Calculated properties

[a mean-field microkinetic model on RPBE//rev-vdW-DF2 (worse than guessing on published processes)] thermal Ru ALD on Ru(0001) using Ru(C₆H₆)(TMM) followed by N₂O, doses: 10 Pa for 2 s then 100 Pa for 10 s, with 5 s purges, tmm: trimethylenemethane (remark: this model missed its lab check; the model has no sink for the precursor's carbon, so any that stays limits growth; no growth of Ru; that may be false, as this functional puts deposition too far uphill): net growth per cycle (GPC) of Ru at 100 °C = 0.00 atoms/nm², net growth per cycle (GPC) of Ru at 200 °C = 0.00 atoms/nm², net growth per cycle (GPC) of Ru at 300 °C = 0.00 atoms/nm², net growth per cycle (GPC) of Ru at 400 °C = 0.00 atoms/nm²